Computed values

Calculations on A-site-ordered perovskite V4Cu3NaO12 with r2SCAN meta-GGA yield a wavelength (dip in reflectance) of 510 nm and a reflectance (dip in reflectance) of 26 %.